First-principles data

## Ba4SbBiO (space group I4mm, no. 107)
MACE-MPA-0 (machine-learned potential) results
min. optical phonon freq. at Γ (imag. as negative): 40.24 cm^-1

## MnGa3 (space group Fmmm, no. 69)
HISS results
net magnetization: 1.03 μB/atom

## Pd3Cu2 (1 1 0) (space group P4/mmm, no. 123), 7.7 Å film
r²SCAN results
mean nearest-neighbour distance: 2.590 angstrom
z_max − z_min of the slab's atomic positions: 5.907 angstrom
minimum interatomic distance: 2.545 angstrom

## L12 YbAl3 (1 1 1), 9.7 Å film
HSE results
remark: doubtful: it includes the strain energy of another functional's geometry
surface energy per unit area: 1.22 J/m2

## BaSr4Zn (space group P4/mmm, no. 123), In_Zn, 1 in 4
r2SCAN+SOC results
DOS within ~0.4 eV of EF: 1.141 states/eV per atom

## In6As5Sb (space group P-1, no. 2)
r²SCAN results
DOS within ~0.4 eV of EF: 0.440 states/eV per atom

## YCd7Se8 (space group Fmm2, no. 42), close pair
HSE results
remark: doubtful: it includes the strain energy of another functional's geometry
binding energy Eb of the defect pair (negative for attraction): 0.906 eV

## ZrCu2Ga (1 1 0) (space group Fm-3m, no. 225), 8.7 Å film
rev-vdW-DF2 results
workfunction: 4.74 eV

## AlInBi4Se8 (space group P2/m)
HSE results
remark: doubtful: it includes the strain energy of another functional's geometry
formation energy: -0.37 eV atom⁻¹

## Zr3Fe2Rh (space group P4/mmm), (101) surface, 12.0 Å film
GGA-PBEsol results
net magnetization: 0.11 μB/atom

## La4InTe3 (space group I4/mmm, no. 139)
rMS-RPBEl results
remark: doubtful: it includes the strain energy of another functional's geometry
formation energy: -1.38 eV atom⁻¹

## Nb2W2S3Se5 (space group Pm, no. 6)
rSCAN results
DOS within ~0.4 eV of EF: 0.390 states/eV per atom

## β-As2Te3 (space group R-3m, no. 166), Pd_Te (3-fold site), 1 in 21
r²SCAN results
remark: doubtful: it includes the strain energy of another functional's geometry
substitution energy E_sub: 0.16 eV

## TiFe2Co5 (1 0 0) (space group I4/mmm, no. 139), 9.6 Å film
PET-OMat-S (machine-learned potential) results
surface energy per unit area: 2.26 J/m2

## Cd3ZnTeSe3 (space group Cm, no. 8)
GGA-PBEsol results
density: 5.722 g/cm^3
mean nearest-neighbour distance: 2.540 angstrom
lattice parameter a: 8.600 angstrom
b lattice parameter: 8.564 angstrom
lattice parameter c: 7.396 angstrom
β angle of the conventional unit cell: 125.2 deg

## Ru3CuAl6 (space group Amm2, no. 38), Al_Ru[0] (next to 9 Al, 4 Cu and 1 Ru), 30-atom cell
r²SCAN results
mean outward NN displacement Δr around the defect: 0.045 angstrom
largest host-atom relaxation distance: 0.253 angstrom

## Sc5IrPt4 (space group P4/mmm, no. 123)
GGA-PBEsol results
remark: doubtful: the cell is unstable against strain in DFT
second-order elastic constant C11: 153.6 GPa
second-order elastic constant C12: 187.7 GPa
second-order elastic constant C13: 134.5 GPa
second-order elastic constant C33: 201.5 GPa
second-order elastic constant C44: 63.22 GPa

## YScN2 (0 0 1) (space group I4_1/amd, no. 141), 9.3 Å film
HSE results
surface energy per unit area: 1.12 J/m2

## W2Ru3Ir3 (space group P-6m2), Hf substituting for W (site 1 of 2), 1 in 6
HSE results
substitution energy E_sub: -0.82 eV

## Zr3NbGa2C2 (space group P3m1, no. 156)
PET-OMAD-S (machine-learned potential) results
min. optical phonon freq. at Γ (imag. as negative): 69.80 cm^-1

## CoHfF6 (space group Fm-3m), Cu substituting for Co, 1 in 4
r²SCAN results
remark: doubtful: the run may have ended in a false, metastable or unconverged electronic or spin state
DOS within ~0.4 eV of EF: 0.361 states/eV per atom
spin polarisation of the electronic states near the Fermi level: -100 %

## KInS (0 0 1) (space group Cmcm, no. 63), 9.0 Å film
HSE results
electron affinity (EA): 2.44 eV

## La5Ga2Sn (space group I4/mcm, no. 140), H_i[0], 32-atom cell
r2SCAN+SOC results
DOS within ~0.4 eV of EF: 0.926 states/eV per atom

## Li4HfTi3Rh4Pb4 (space group P-43m, no. 215)
HSE results
density: 10.27 g/cm^3
mean nearest-neighbour distance: 2.727 angstrom
lattice parameter a: 6.359 angstrom
Hf–neighbour distance averaged over the 8 closest atoms: 2.797 angstrom
Ti–neighbour distance averaged over the 8 closest atoms: 2.739 angstrom

## AuSnAs, (11-20) film, about 8 Å thick (on the ordered crystal's own axes)
HSE results
workfunction: 4.60 eV

## MgHg2Zn5S8 (space group P3m1, no. 156), V_Hg[0] (site 1 of 2), 48-atom cell, from the pure elements
r²SCAN results
formation energy E_f: 2.40 eV

## Mn3Co4Ga (1 0 0) (space group I4/mmm, no. 139), 7.9 Å film
GGA-PBEsol results
net magnetization: 1.48 μB/atom

## RbLiSe (space group P4/nmm, no. 129), H_i[0], 24-atom cell
GGA-PBEsol results
M_tot per cell: 1 μB

## MoCo3 (space group I4/mmm, no. 139), V_Mo[0], 32-atom cell
SOGGA results
DOS within ~0.4 eV of EF: 1.246 states/eV per atom
spin polarisation of the electronic states near the Fermi level: -28.45 %
M_tot per cell: 18.93 μB
maximum spin magnetic moment on a single atom: 1.317 μB

## IrInO4 (space group P2/c, no. 13), In_Ir[0], 24-atom cell
GGA-PBEsol results
DOS within ~0.4 eV of EF: 0.573 states/eV per atom

## Mn2VS4 (0 0 1) (space group C2/m, no. 12), 5.2 Å film
r²SCAN results
net magnetization: 1.29 μB/atom

## Pt2NiCuAl4 (space group P4mm)
r²SCAN results
mean atomic volume: 13.4 Å³ per atom